Simulation summary

harmonic transition-state theory on optB88-vdW//rev-vdW-DF2 predicts that the reaction SiFN(CH3)2* → N(CH3)2* + SiF* on Si-terminated C49-TiSi2(021) (axes a < c < b) (remark: the same calculation in rev-vdW-DF2 missed its lab check on barriers) has a log₁₀ of the forward rate constant kf (s⁻¹) at 200 °C of 10.6, a log₁₀ of the forward rate constant kf (s⁻¹) at 300 °C of 11.1, a log₁₀ of the forward rate constant kf (s⁻¹) at 400 °C of 11.4 and a base-10 logarithm of the per-site reverse rate constant in s⁻¹ at 300 °C and unit coverages of 8.0.

harmonic transition-state theory on RPBE//rev-vdW-DF2 gives the surface reaction CH3C(C)CC(CH)CH2(ads) + O(ads) → CH2C(C)CC(CH)CH2(ads) + OH(ads) on Ru(10-15) a 200 °C forward rate constant per site at unit coverages, log10(k/s⁻¹) of -1.9, a 300 °C forward rate constant per site at unit coverages, log10(k/s⁻¹) of 0.6, a 400 °C forward rate constant per site at unit coverages, log10(k/s⁻¹) of 2.3 and a base-10 logarithm of the per-site reverse rate constant in s⁻¹ at 300 °C and unit coverages of 3.1.

harmonic transition-state theory on r2SCAN+rVV10//rev-vdW-DF2 predicts that the surface reaction CH2C(O)CHCHCH_ads → CH2C(O)CHCCH_ads + H_ads on single-crystal Mo(110) (remark: the same calculation in rev-vdW-DF2 missed its lab check on barriers) has a log₁₀ of the forward rate constant kf (s⁻¹) at 200 °C of 7.7, a log₁₀ of the forward rate constant kf (s⁻¹) at 300 °C of 8.7, a log₁₀ of the forward rate constant kf (s⁻¹) at 400 °C of 9.4 and a base-10 logarithm of the per-site reverse rate constant in s⁻¹ at 300 °C and unit coverages of 3.3.

harmonic transition-state theory on rev-vdW-DF2 predicts that the reaction COH* → OH* + C* on Ir(111) (remark: this method missed its lab check on barriers) has a log₁₀ of the forward rate constant kf (s⁻¹) at 200 °C of -5.3, a log₁₀ of the forward rate constant kf (s⁻¹) at 300 °C of -2.2, a log₁₀ of the forward rate constant kf (s⁻¹) at 400 °C of 0.0 and a base-10 logarithm of the per-site reverse rate constant in s⁻¹ at 300 °C and unit coverages of 5.3.

harmonic transition-state theory on rev-vdW-DF2 predicts that the reaction SiI2OCH3* → SiIOCH3* + I* on Si-terminated TaSi2(10-12) (remark: this method missed its lab check on barriers) has a log₁₀ of the forward rate constant kf (s⁻¹) at 200 °C of 9.4, a log₁₀ of the forward rate constant kf (s⁻¹) at 300 °C of 9.9 and a log₁₀ of the forward rate constant kf (s⁻¹) at 400 °C of 10.2.

harmonic transition-state theory on optB88-vdW//rev-vdW-DF2 predicts that dissociation of adsorbed CH3NH into CH2NH* and H* on Si-terminated t-MoSi2(112) (tetragonal) (remark: the same calculation in rev-vdW-DF2 missed its lab check on barriers) has a log₁₀ of the forward rate constant kf (s⁻¹) at 200 °C of -0.2, a log₁₀ of the forward rate constant kf (s⁻¹) at 300 °C of 1.8, a log₁₀ of the forward rate constant kf (s⁻¹) at 400 °C of 3.3 and a base-10 logarithm of the per-site reverse rate constant in s⁻¹ at 300 °C and unit coverages of 4.8.

harmonic transition-state theory on rev-vdW-DF2 predicts that the reaction Sc(acac)3* → Sc(CH3C(O)CHC(CH2)O)(acac)2* + H* on Al/Sc-terminated Al3Sc(111) (acac: acetylacetonate) (remark: this method missed its lab check on barriers) has a log₁₀ of the forward rate constant kf (s⁻¹) at 200 °C of 5.9, a log₁₀ of the forward rate constant kf (s⁻¹) at 300 °C of 6.9, a log₁₀ of the forward rate constant kf (s⁻¹) at 400 °C of 7.6, a base-10 logarithm of the per-site reverse rate constant in s⁻¹ at 300 °C and unit coverages of 4.9 and a log10 of the reactive sticking coefficient at 300 °C of 0.0.

harmonic transition-state theory on RPBE//rev-vdW-DF2 gives the surface reaction SiI3CH3_ads → SiI2CH3_ads + I_ads on single-crystal Cu(111) (remark: the reactant is unbound in this method, so this means little) a log₁₀ of the forward rate constant kf (s⁻¹) at 200 °C of 11.5, a log₁₀ of the forward rate constant kf (s⁻¹) at 300 °C of 11.8 and a log₁₀ of the forward rate constant kf (s⁻¹) at 400 °C of 12.0.

harmonic transition-state theory on rev-vdW-DF2 gives the reaction SiH4* → SiH3* + H* on Si-terminated CoSi2(111) precovered with 3.6 CO per nm² (lateral cell area: 1.12 nm²) (remark: this method missed its lab check on clean surfaces' barriers) a log₁₀ of the forward rate constant kf (s⁻¹) at 200 °C of 5.1, a log₁₀ of the forward rate constant kf (s⁻¹) at 300 °C of 6.3, a log₁₀ of the forward rate constant kf (s⁻¹) at 400 °C of 7.1, a base-10 logarithm of the per-site reverse rate constant in s⁻¹ at 300 °C and unit coverages of 3.9 and a log10(reaction probability per collision from the gas) at 300 °C, site blocking by the layer ignored of -5.5.

harmonic transition-state theory on rev-vdW-DF2 predicts that the reaction W((CH3)3CN)2(N(CH3)2)2* → W((CH3)3CN)(N(CH3)2)2* + (CH3)3CN* on Si-terminated tetragonal WSi2(112) (remark: this method missed its lab check on barriers) has a log₁₀ of the forward rate constant kf (s⁻¹) at 200 °C of -7.1, a log₁₀ of the forward rate constant kf (s⁻¹) at 300 °C of -3.8, a log₁₀ of the forward rate constant kf (s⁻¹) at 400 °C of -1.5, a base-10 logarithm of the per-site reverse rate constant in s⁻¹ at 300 °C and unit coverages of -17.6 and a log10 of the reactive sticking coefficient at 300 °C of -3.8.

harmonic transition-state theory on r2SCAN+rVV10//rev-vdW-DF2 predicts that the dissociation of adsorbed Cp into adsorbed cyclo[CCHCHCHCH] and an adsorbed H atom on Rh(111) (remark: the same calculation in rev-vdW-DF2 missed its lab check on barriers; the slab's lower magnetic state isn't used) has a log₁₀ of the forward rate constant kf (s⁻¹) at 200 °C of 2.6, a log₁₀ of the forward rate constant kf (s⁻¹) at 300 °C of 4.5, a log₁₀ of the forward rate constant kf (s⁻¹) at 400 °C of 5.9 and a base-10 logarithm of the per-site reverse rate constant in s⁻¹ at 300 °C and unit coverages of 8.9.

harmonic transition-state theory on optB88-vdW//rev-vdW-DF2 predicts that the reaction SiH3I* → SiH2I* + H* on Si-terminated PtSi(011) (axes b < a < c) (remark: the same calculation in rev-vdW-DF2 missed its lab check on barriers) has a log₁₀ of the forward rate constant kf (s⁻¹) at 200 °C of 8.1, a log₁₀ of the forward rate constant kf (s⁻¹) at 300 °C of 8.8, a log₁₀ of the forward rate constant kf (s⁻¹) at 400 °C of 9.2, a base-10 logarithm of the per-site reverse rate constant in s⁻¹ at 300 °C and unit coverages of -1.4 and a log10 of the reactive sticking coefficient at 300 °C of -2.5.

harmonic transition-state theory on rev-vdW-DF2 gives splitting of chemisorbed CHNH into adsorbed HCN and a hydrogen adatom on Si-terminated Mo3Si(110) (remark: this method missed its lab check on barriers) a log₁₀ of the forward rate constant kf (s⁻¹) at 200 °C of 0.4, a log₁₀ of the forward rate constant kf (s⁻¹) at 300 °C of 2.7, a log₁₀ of the forward rate constant kf (s⁻¹) at 400 °C of 4.3 and a base-10 logarithm of the per-site reverse rate constant in s⁻¹ at 300 °C and unit coverages of 4.8.

harmonic transition-state theory on RPBE//rev-vdW-DF2 gives the reaction Mo(N(CH3)2)4(NH3)* → Mo(HN(CH3)2)(N(CH3)2)3(NH2)* on Mo/N-terminated β-Mo2N(001) (remark: only an estimate, as no saddle converged) a log₁₀ of the forward rate constant kf (s⁻¹) at 200 °C of 8.4, a log₁₀ of the forward rate constant kf (s⁻¹) at 300 °C of 9.0, a log₁₀ of the forward rate constant kf (s⁻¹) at 400 °C of 9.4 and a decadic logarithm of the backward rate coefficient in s⁻¹ at 300 °C of 1.2.

harmonic transition-state theory on r2SCAN+rVV10//rev-vdW-DF2 predicts that the surface dissociation step CH3CC* + * → CH2CC* + H* on Al/Ni-terminated NiAl(110) (remark: the same calculation in rev-vdW-DF2 missed its lab check on barriers) has a log₁₀ of the forward rate constant kf (s⁻¹) at 200 °C of -0.3, a log₁₀ of the forward rate constant kf (s⁻¹) at 300 °C of 1.9, a log₁₀ of the forward rate constant kf (s⁻¹) at 400 °C of 3.4 and a base-10 logarithm of the per-site reverse rate constant in s⁻¹ at 300 °C and unit coverages of 5.0.

harmonic transition-state theory on RPBE//rev-vdW-DF2 gives H atom transfer from adsorbed CH3CH(CH3)CH3 to the Al-terminated θ-CuAl2(001) surface, leaving CH3CH(CH2)CH3* (remark: the reactant is unbound in this method, so this means little) a log₁₀ of the forward rate constant kf (s⁻¹) at 200 °C of -3.9, a log₁₀ of the forward rate constant kf (s⁻¹) at 300 °C of -1.1 and a log₁₀ of the forward rate constant kf (s⁻¹) at 400 °C of 0.9.